Calculated properties

formula & space group & system & theory & remark & result \\
\hline
Cd5S2Se2Te & I-4m2 & neutral Se vacancy, 30-atom cell, from the pure elements & AM05 & doubtful: it includes the strain energy of another functional's geometry & formation energy 2.50 eV \\
Li$_{2}$MgMn$_{3}$O$_{8}$ & R$\bar{3}$m & neutral Li-on-Mn antisite (Li$_\text{Mn}$), calculated in a cell of 28 atoms & DFT-PBE & - & mean outward shift of the defect site's first shell of neighbours 0.129 Å; largest shift of a host atom 0.184 Å \\
ZrSSe & P3m1 & atomically thin sheet, 2 layers thick & HSE06@PBE & doubtful & electron affinity 4.76 eV \\
ordered Al$_{0.75}$In$_{0.25}$N & P$\bar{4}$3m & In-site Fe (Fe$_\text{In}$), substitution level 1/4 & DFT-HSE06 & - & calculated widest gap near the Fermi level 3.495 eV; calculated gap between filled and empty levels 3.495 eV; net spin moment of the cell 5 μB; largest spin moment on one atom 3.995 μB \\
hcp Zn & P63/mmc & (0001) surface, 4.9 Å film & DFT-PBE & - & mean distance to the nearest neighbour 2.633 Å; distance between the film's outermost nuclei 2.463 Å; shortest distance between two atoms 2.633 Å \\
ordered Mo$_{0.5}$W$_{0.5}$S$_{2}$ & P$\bar{6}$m2 & neutral S vacancy (V$_\text{S}$) (next to 3 W), -1% biaxial (0001) strain, 24-atom supercell, elemental reference states & rev-vdW-DF2 & - & formation energy 3.14 eV \\
(001)-oriented ordered Rb$_{0.5}$Li$_{0.5}$F surface & C2/c & film 11.6 angstroms in thickness & DFT-PBE & - & calculated smallest direct gap 5.150 eV \\
Sc$_{2}$AlGaO$_{6}$ & R3 & - & PBEsol0 & - & calculated band gap 6.88 eV \\
SnPtS4 & C2/m & - & DFT-r2SCAN & - & calculated band gap 1.02 eV \\
In$_{4}$AlGa$_{3}$P$_{6}$As$_{2}$ & Pm & - & GFN1-xTB (tight binding) & - & volume 24.3 Å³ per atom \\
(110)-oriented GaSb surface & - & film 4.4 angstroms in thickness & DFT-PBE & - & surface energy 0.36 J/m² \\
A15 Cr$_{3}$Si & - & - & TPSS & - & density of states within about 0.4 eV of the Fermi level 0.705 states/eV per atom \\
GaAl2P2As & P3m1 & neutral Cu interstitial, 24-atom cell & DFT-PBEsol & - & largest shift of a host atom 0.061 Å \\
ordered AlTe$_{0.5}$Se$_{0.5}$ & R3m & atomically thin sheet, 3 layers thick & HSE06@PBE & - & calculated band gap 1.72 eV \\
Sc$_{2}$GaAl$_{3}$N$_{6}$ & C2/m & - & DFT-PBE & doubtful: it includes the strain energy of another functional's geometry & energy of mixing from ScAlN2 and GaAlN2 in the R-3m structure 1.962 meV/atom \\
rock-salt SnSe & Fm-3m & Ge substituting for Sn, 1 in 16 & DFT-PBEsol & doubtful: the k-points may have missed a band edge, or a crossing of bands & calculated gap between filled and empty levels 0.155 eV \\
(110)-oriented TaVRu$_{2}$ surface & P4/mmm & film 10.3 angstroms in thickness & WC & - & work function 4.72 eV \\
WO$_{2}$ & P6$_{3}$/mmc & atomically thin sheet, 2 layers thick & PBE0@PBE & - & calculated smallest direct gap 3.107 eV \\
(100)-oriented B11 TiCu surface & - & film 7.8 angstroms in thickness & DFT-PBEsol & - & density of states within about 0.2 eV of the Fermi level 0.986 states/eV per atom \\
PdPt3Ge2Si2 & Pm & - & MACE-MPA-0 (machine-learned potential) & - & formation energy -0.57 eV per atom \\
AlN & - & N-site C (C$_\text{N}$), -0.5% equibiaxial strain parallel to (0001), C doping level 5.56% & vdW-DF-cx & - & largest spin moment on one atom 0.505 μB \\
(110)-oriented B2 RuTi surface & - & film 6.5 angstroms in thickness & r2SCAN+rVV10 & - & density of states within about 0.2 eV of the Fermi level 0.659 states/eV per atom \\
LiVF$_{3}$ & R3c & - & DFT-PBEsol & - & formation energy -2.60 eV per atom \\
SnGeSeTe & Pmc2$_{1}$ & - & rev-vdW-DF2 & - & formation energy -0.22 eV per atom \\
Al4In2PAs5 & Pm & - & DFT-r2SCAN & - & mean distance from In to its 4 nearest neighbours 2.593 Å; mean distance from Al to its 4 nearest neighbours 2.461 Å \\
(11$\bar{2}$0)-oriented TiSi$_{3}$C$_{4}$ surface & P3m1 & film 6.3 angstroms in thickness & DFT-HSE06 & - & calculated smallest direct gap 1.954 eV \\
Mg$_{2}$SnZn$_{3}$S$_{3}$Se$_{3}$ & P31m & - & PET-OMat-S (machine-learned potential) & - & formation energy -0.78 eV per atom \\
(010)-oriented W$_{5}$Mo surface & Cmmm & film 4.5 angstroms in thickness & PET-MAD-S 1.6 (machine-learned potential) & - & surface energy 3.36 J/m² \\
(10$\bar{1}$0)-oriented Mg$_{2}$ZnO$_{3}$ surface & P$\bar{3}$m1 & film 10.4 angstroms in thickness & DFT-HSE06 & - & calculated band gap 1.19 eV \\
SnSi5C6 & P3m1 & neutral C vacancy (site 1 of 6), 48-atom cell & DFT-PBEsol & - & mean outward shift of the defect site's first shell of neighbours 0.168 Å; largest shift of a host atom 0.256 Å \\
LiAuAsCl & Pmmn & neutral As vacancy (V$_\text{As}$), pure-element reservoirs, 32-atom supercell & PBE+D3 & doubtful: it includes the strain energy of another functional's geometry & formation energy 0.85 eV \\
Ti2ZrRuO8 & Immm & - & DFT-r2SCAN & - & density of states within about 0.4 eV of the Fermi level 0.206 states/eV per atom; spin polarisation near the Fermi level -96.30 %; largest spin moment on one atom 1.479 μB \\